We ran mTASK on anorpiment (As2S3) (P-1) and found that its harmonic mean of the directional hole effective masses is 1.292 m₀ and its median energy of optical excitations is 6.672 eV.
We ran r2SCAN on SiSn (I-4) (+1.6% biaxial strain in the (001) plane) and found that its harmonic mean of the directional hole effective masses is 0.116 m₀, its energy relative to the unstrained structure is 4.710 meV per atom and its mean in-plane stress σ∥ (positive = tensile) is 1.728 GPa.
We ran rVV10 on ScOI (P2/c) (on the lattice of FeOI) and found that its harmonic mean of the directional hole effective masses is 0.702 m₀.
When SrPdAs2O6 (R3m) is calculated with LDA (remark: doubtful), the harmonic mean of the directional hole effective masses is 4.849 m₀.